r²SCAN with semicore states run on non-crystalline In-Zn oxide of metal composition In:Zn = 5:1, In atom (bonded to 5 O at 2.06 to 2.25 Å), defect-free, quenched sample 7 (remark: such values missed their lab check, which had only other elements; a learned potential made the glass) finished: ¹¹⁵In quadrupole coupling C_Q (eQV_zz/h) = -262 MHz
HSE06 on r²SCAN geometries run on amorphous In-Ga oxide (In:Ga = 2:1), In atom (bonded to 5 O; 2.78 Å from the defect) at interstitial H (charge -1; as H on metal; nearest metals Ga at 1.7 Å, In at 2.2 Å, In at 2.8 Å, Ga at 2.9 Å and Ga at 3.1 Å) (remark: such values missed their lab check, which had only other elements; a learned potential made the glass; the structure isn't a minimum in HSE06; usually not the lowest form at this charge; the sign means little, as η is near 1) finished: ¹¹⁵In quadrupole coupling C_Q (eQV_zz/h) = 247 MHz